At the r2SCAN on r2SCAN+rVV10 geometries level, a surface Rh atom (bonded to 9 Rh, and to C of the adsorbate; 0.1 Å above the adsorbate-free surface's top heavy atom; one of 2 alike) beside the adsorbed product of the step Ni(CO)4 → Ni(CO)3* + CO* on clean Rh(111) (coverage 1.01 per nm²) (remark: the product may have lower forms) shows a ground-state Bader charge of Rh of 0.05 e and a Bader charge on core-ionised Rh, counting the hole's positive charge of -0.08 e. At the HSE06 on r2SCAN+rVV10 geometries level, chromium-doped Hf$_{0.5}$Zr$_{0.5}$O$_2$ in the polar Pca2_1 phase, Cr on 12.5% of cation sites with compensating V_O on 3.12% of O sites (stress-free, one quasi-random Hf14Zr14Cr4O62 cell, uniform polarization reversal with oxygen crossing the cation planes, through Pbcm) (remark: not checked against measurements) shows an activation barrier for ferroelectric switching of 214.5 meV per formula unit. At the r2SCAN+rVV10 level, a C atom (bonded to 3 H and N; C-N 1.44 Å) of intact adsorbed Al(NMe2)3 on clean CoSi$_2$(111) with the surface stacking sequence Si/Co/Si (coverage 0.91 per nm²) shows a shortest C–H bond length of 1.09 angstrom, a largest bond length d(C–H) of 1.10 angstrom and a z − z(top heavy atom of the adsorbate-free surface) of 3.4 angstrom. At the ωB97M-V/C-PCM//B3LYP-D4 level, the aqueous reaction Si(CH3)2(OSiH3)(C(CH3)3) + H2O → Si(OH)(CH3)2(C(CH3)3) + SiH3(OH) (undissociated molecules at 1 mol/L in pure water, no explicit solvent) (remark: checked against only a few measurements) shows a G(products) − G(reactants) at 25 °C of 8.9 kJ/mol. According to r2SCAN on HSE06 geometries, the (C$_{\mathrm{B}}$–Mg$_{\mathrm{B}}$) defect complex in hexagonal boron nitride (at the measured lattice, charge +1, spin 1/2, about C1 symmetry, nucleus: N with 3 B at 1.45 to 1.46 Å, 2.41 Å from the atom with the most spin) (remark: the sign means little, as η is near 1) has a ¹⁴N nuclear quadrupole coupling constant of 0.22 MHz. According to HSE06, N_O near the Al$_2$O$_3$/GaN(0001) interface (1.1 Å into the amorphous Al2O3 from interface 2, the N face, (000-1), of GaN against Al2O3, at a site bonded to 3 Al) (remark: one site in one model; this method missed its lab check) has a (0/-1) charge transition level above the VBM of amorphous Al$_2$O$_3$ of 3.25 eV and an E$_C$ − E$_t$ (0/-1, a-Al$_2$O$_3$) of 2.19 eV. According to r2SCAN+rVV10, the reaction B-N + HBr → B-Br + H-N of one molecule with one B-N bond in Si$_{28}$B$_{24}$N$_{54}$C$_8$H$_{10}$ model of amorphous SiBCN with 8 at.% hydrogen (at one 1.43 Å bond picked as typical, with the attacked B bonded to 2 N and 1 C, and the leaving N to 2 B and 1 Si at angles of 107° and 120° to the bond) (remark: not checked against measurements; the glass is a bond-switching model; this glass's gap and easiest reactions may be those of defects) has an initial-state energy (molecule next to the bond) referenced to the free gas and the bare glass of -0.76 eV. According to r2SCAN, a Zn atom (with a share of the trapped electrons; neighbours O at 1.97, 2.00 and 2.01 Å; nearest metal In at 2.65 Å; 2.88 Å from the defect) at an O vacancy holding one H (charge -1; as H on metal; the missing O was bonded to 1 Ga and 3 Zn; nearest metals Ga at 1.8 Å, Zn at 1.9 Å, Zn at 2.5 Å, Zn at 2.9 Å and Zn at 3.3 Å) in amorphous phase of In-Ga-Zn-O with 2:1:3 cation stoichiometry (remark: a learned potential made the glass; it may ionize in a larger cell; metals trap two of the electrons, and in HSE06 such forms are almost never as stable as charge +1) has a s-electron gain inside the atomic sphere vs. the same atom with no defect of 0.07. At the rev-vdW-DF2 level, silver replacing one titanium atom 4.2 Å below the silicon-terminated (021) face of C49-TiSi$_2$ (axes a < c < b) (remark: the real surface would probably be partly covered by its own adatoms) shows a signed vertical distance of Ag above the clean slab's top atoms of -4.03 angstrom, an Ag displacement from the ideal lattice site of 0.23 angstrom, a distance from the silver atom to its nearest silicon neighbor of 2.57 angstrom, a partial charge on Ag from Bader analysis of -0.22 e and a maximum displacement of the host atoms of 0.15 angstrom. According to r2SCAN, vacancy-assisted Pd migration in TiC (titanium monocarbide) (Fm-3m) (on C's site, paired with a vacancy of C, rich limits set by the pure elements or spontaneous vacancies, ignoring other compounds) (remark: this method missed its lab check; diffusion in real samples may be far faster) has a Q with thermal equilibrium vacancies (Ti-rich limit) of 2.66 eV and a Q with thermal equilibrium vacancies (C-rich limit) of 3.46 eV. At the LAK on r2SCAN geometries level, an In atom (bonded to 5 O at 2.08 to 2.22 Å) in amorphous In-Ga-Zn oxide (In:Ga:Zn = 1:3:2) (defect-free, quenched sample 6) (remark: such values missed their lab check, which had only other elements; a learned potential made the glass) shows a ¹¹⁵In nuclear quadrupole coupling constant (C_Q) of -191 MHz. According to DD-PBE0 on HSE06 geometries, the (Sr$_{\mathrm{Hf}}$–Ta$_{\mathrm{Hf}}$) defect complex in monoclinic hafnia (P2$_1$/c) (charge -2, spin 1/2, about C1 symmetry, nucleus: Ta with 7 O at 1.94 to 2.29 Å, part of the defect and with the most spin) has a Voronoi atomic spin population ρ of 0.659 electrons. At the r2SCAN ΔSCF on r2SCAN+rVV10 geometries level, a C atom (in CH3; bonded to 3 H, and to Ga of the surface) of reacted AlMe2Cl (split into CH3AlCl (on Ga and O) and CH3 (on Ga)) on adsorbate-free β-Ga$_2$O$_3$(010) (coverage 0.73 per nm²) (remark: not checked against measurements; the surface is metastable, as it has a lower form; other products may be lower) shows a C 1s binding energy shift relative to C bonded to 3 H and Al in gas-phase AlMe2Cl of -0.79 eV, an initial-state contribution to the C 1s core-level shift relative to C bonded to 3 H and Al in gaseous AlMe2Cl of 0.61 eV and a final-state part of the C 1s binding-energy shift vs. C bonded to 3 H and Al in gas-phase AlMe2Cl of -1.40 eV. At the r2SCAN+rVV10 level, a surface Zr atom (bonded to 6 O; 1.3 Å below the adsorbate-free surface's top heavy atom) beside the adsorbed product of the step O-H* + (O)2Zr(NMe2)2* → (O)3Zr(NMe2)* + HNMe2 (earlier: Zr(NMe2)4 binds at O-H and loses NMe2 as HNMe2, then the grafted group loses NMe2 as HNMe2 to another O-H) on hydroxylated (-111) surface of monoclinic ZrO$_2$ with 4.5 bridging OH groups per nm² (coverage 0.75 per nm²) (remark: the product may have lower forms) shows a shortest Zr–O bond length of 1.98 angstrom and a largest bond length d(Zr–O) of 2.22 angstrom. According to r2SCAN+rVV10, the perovskite polymorph of LaLuO$_3$ ((110) film at 0% biaxial strain, space group P-1) (remark: not checked against measurements; 4f levels left out) has an O character of the VBM of 0.89, a Lu character of the VBM of 0.07, a normalized projection of the CBM onto La atoms of 0.69 and a normalized projection of the CBM onto Lu atoms of 0.28. According to r2SCAN, a free-standing (101) slab, 0.75 nm thick, of W$_2$N (ditungsten nitride) (I4$_1$/amd) (12 atomic layers, both faces W-terminated and cut 0.94 Å above the next N/W layer, 300 K, current along [1-1-1]) (remark: not checked against measurements; magnetic here, unlike the bulk, perhaps spuriously; functionals differ widely on its moments; another spin state competes) has a ballistic conductance per unit width for a Fermi level shift of -0.2 eV of 3.60 G₀/nm, a ballistic conductance per unit width for a Fermi level shift of -0.1 eV of 3.84 G₀/nm, a ballistic conductance per unit width for a Fermi level shift of +0.1 eV of 3.75 G₀/nm and a ballistic conductance per unit width for a Fermi level shift of +0.2 eV of 4.11 G₀/nm.